Computed values

Ir (space group Fm-3m), (111) cleavage with Zn replacing Ir atoms at the fracture plane, Zn coverage 3.91 atoms nm⁻² or 1 per 4 primitive 1×1 cells, no net cell charge, cleavage through a 2.22 Å interlayer gap
functional: r²SCAN
remark: this method missed its lab check
change in the relaxed work of separation per Zn atom (its segregation energy from the crystal to the new surface, negative if it embrittles): -0.26 eV
relative change in the relaxed work of separation (from the pure crystal's): -3.2 %